Computed values

According to r²SCAN, MgIn12Sn3 in P4/mmm, #123 has a nearest-neighbour In–In distance of 3.21 Å, an In–Sn nearest-neighbor distance of 3.21 Å and a Mg–In nearest-neighbor distance of 3.21 Å.